Calculations on Na on Hf's site in HfO2 (space group Pca21) with r2SCAN with HSE06 band edges + a polaron self-interaction correction (remark: a charge may not be stable) yield a zero phonon line (electron capture at charge -2) of 4.60 eV, a relaxation energy (electron capture at charge -2) of 1.29 eV, a mean phonon energy (electron capture at charge -2) of 53 meV, a lower bound on the Huang Rhys factor (electron capture at charge -2) of 24.3, a classical barrier to nonradiative capture (electron capture at charge -2) of 2.14 eV and an emission width at 300 K (electron capture at charge -2) of 0.70 eV.
Calculations on an In atom (bonded to 5 O; to 6 O without the defect; 2.54 Å from the defect) at an O vacancy holding one H (charge +1; as H on metal; the missing O was bonded to 3 In and 1 Ga; nearest metals Ga at 1.9 Å, In at 2.2 Å, In at 2.5 Å, In at 2.8 Å and In at 3.2 Å) in In-Ga-O in the amorphous phase (In:Ga at. ratio 1:1) with r²SCAN (remark: not checked against measurements; a learned potential made the glass; without the cell's charged background, about 0.2 eV higher per unit of positive charge; with the core hole its sign may differ) yield an initial-state In 1s binding-energy shift (relative to its element's mean in the defect-free film) of -0.06 eV and an initial-state In 1s binding-energy shift (relative to the same atom without the defect) of 0.23 eV.